compound  symmetry  system  theory  remark  result
Fe15Ni  Pm-3m  neutral Fe vacancy (site 4 of 4), 32-atom cell  MS-PBEl  -  average DOS within approximately ±0.4 eV of the Fermi level 0.793 states/eV per atom; spin polarization near EF -30.87 %; max. atomic spin moment ms 2.792 μB
trigonal Pt2AuAg3 intermetallic  P-3m1, no. 164  -  DFT (r2SCAN)  -  average DOS within approximately ±0.4 eV of the Fermi level 0.348 states/eV per atom
tetragonal Mg8Bi intermetallic  I4/mmm, no. 139  -  DFT-PBEsol  -  single-crystal elastic constant C33 57.77 GPa; single-crystal elastic constant C44 21.79 GPa; Poisson's ratio (Hill) 0.301; longitudinal wave speed cL in a polycrystal 4.442 km/s; shear sound speed (polycrystalline) 2.371 km/s; Debye temperature from elastic wave velocities 276.0 K
monoclinic Co4PdNi3 intermetallic  C2/m, no. 12  -  DFT-PBEsol  -  average DOS within approximately ±0.4 eV of the Fermi level 1.163 states/eV per atom; spin polarization near EF -62.57 %; max. atomic spin moment ms 1.741 μB
GeS2  I-42d  C substituting for Ge, 1 in 10  hybrid DFT (HSE06)  doubtful: it includes the strain energy of another functional's geometry  substitution energy E_sub 3.09 eV
rhombohedral CoAuSn6 intermetallic  R-3, no. 148  Ag_Au center, 1 in 4  DFT (r2SCAN)  -  substitution energy E_sub 0.62 eV
tetragonal Y5Zn2Bi intermetallic  I4/mcm, no. 140  Pd_Zn center, 1 in 8  DFT (r2SCAN)  -  substitution energy E_sub -1.06 eV
tetragonal In4P2AsSb  I-42m, no. 121  -  PBEsol+D3  -  calculated gap between the highest occupied and lowest unoccupied levels 0.000 eV
monoclinic hafnium zirconium nitride (HfZr6N7)  C2/m, no. 12  neutral v_N center (site 2 of 4), 28-atom cell  DFT-PBEsol  -  average DOS within approximately ±0.4 eV of the Fermi level 0.327 states/eV per atom
Ta3CN2  P-6m2  O substituting for N (site 1 of 2), 1 in 16  MACE-MPA-0 (machine-learned potential)  -  substitution energy E_sub -0.58 eV
orthorhombic Sr3Zn11 intermetallic  Immm, no. 71  -  HISS  -  average DOS within approximately ±0.4 eV of the Fermi level 0.321 states/eV per atom
Sn2PtS6  C2/m  -  r²SCAN+D3(BJ)  -  formation enthalpy -0.57 eV atom⁻¹
monoclinic iron aluminum silicide (Fe8Al2Si)  C2/m, no. 12  (001) facet, 15.8 Å film  hybrid DFT (HSE06)  -  calculated band gap 0.00 eV
monoclinic YTiSi2O7  C2, no. 5  neutral Ti_i center, 33-atom cell  PBEsol+U  -  total spin magnetic moment of the cell 5 μB; max. atomic spin moment ms 1.356 μB
orthorhombic cesium silver copper oxide (Cs2AgCuO4)  Amm2, no. 38  neutral v_Cs center (6-fold site), 32-atom cell  DFT (r2SCAN)  -  average nearest-neighbor outward relaxation at the defect site 0.100 Å; displacement d_max of the most displaced host atom 0.278 Å
Sr2NiO3Cl  -  (100)-cut slab, about 8 Å thick  PBEsol+DMFT  -  largest screened d-shell local moment in the paramagnetic phase 0.995 μB; largest equal-time local magnetic moment of any d shell 1.469 μB; quasiparticle mass renormalisation 3.360